Calculated properties

Within r²SCAN, the recoil ejection of GeH from the surface of Si0.5Ge0.5(100)-2×1 passivated with one hydrogen atom per dimer atom (kick along the outward normal to the group GeH as a whole, which has 1 Ge-Ge and 2 Ge-Si bonds to the surface and whose Ge lies 1.46 Å below the highest atom, 1.22 nm² cell at 0 K) (remark: not checked against measurements) is found to have an energy cost of removing a neutral GeH group with both fragment and surface held rigid of 6.24 eV.

The recoil ejection of SiCl from the surface of Cl-modified (100) Si (2×1 reconstruction, starting termination of one H per dimer atom, 6.8 Cl-for-H substitutions per nm²) (kick along the outward normal to the group SiCl as a whole, which has 3 Si-Si bonds to the surface and whose Si lies 1.94 Å below the highest atom, 1.18 nm² cell at 0 K) was studied in PBEsol on r2SCAN geometries (remark: the same calculation in r2SCAN missed its lab check on differences between elements' cohesive energies), where its energy cost of removing a neutral SiCl group with both fragment and surface held rigid equals 6.16 eV.

The recoil ejection of Ga(OH) from the surface of rearranged form of amorphous InGaZnO4 with OH (kick along the outward normal to the group Ga(OH) as a whole, which has 3 Ga-O bonds to the surface and whose Ga lies 2.48 Å below the highest atom, 1.16 nm² cell at 0 K) was studied in r2SCAN+rVV10 on r2SCAN geometries (remark: not checked against measurements; a learned potential made the glass), where its energy cost of removing a neutral Ga(OH) group with both fragment and surface held rigid equals 9.08 eV.

The recoil ejection of Si(OH)2 from the surface of α-quartz SiO2(0001) with 9.7 geminal silanols per nm² (kick along the outward normal to the group Si(OH)2 as a whole, which has 2 Si-O bonds to the surface and whose Si lies 1.00 Å below the highest atom, 1.44 nm² cell at 0 K) was studied in RPBE on r2SCAN geometries (remark: not checked against measurements), where its energy cost of removing a neutral Si(OH)2 group with both fragment and surface held rigid equals 10.30 eV.

Within r²SCAN, the recoil ejection of OH from the surface of (0001)-oriented beta-Si3N4 with 6.0 OH plus 6.0 NH per nm² of surface (kick along the outward normal to the group OH as a whole, which has 1 O-Si bond to the surface and whose O is outermost, 1.50 nm² cell at 0 K) (remark: not checked against measurements) is found to have an energy cost of removing a neutral OH group with both fragment and surface held rigid of 5.92 eV.

Within RPBE on r2SCAN geometries, the recoil ejection of S from the surface of monolayer of MoS2 (kick 25° from the outward normal at a random open azimuth to the S atom, which has 3 S-Mo bonds to the surface and is outermost, 1.40 nm² cell at 0 K) (remark: not checked against measurements) is found to have a frozen-geometry removal energy E_rem of neutral S of 5.38 eV.

The recoil ejection of AlF from the surface of fluorinated α-Al2O3(1-102), with 8.2 terminal F and 8.2 bridging F per nm² (kick along the outward normal to the group AlF as a whole with ligands that it shared with its neighbours, which has 5 Al-O and 2 F-Al bonds to the surface and whose Al lies 3.19 Å below the highest atom, 1.22 nm² cell at 0 K) was studied in r2SCAN+rVV10 on r2SCAN geometries (remark: not checked against measurements), where its energy cost of removing a neutral AlF group with both fragment and surface held rigid equals 15.21 eV.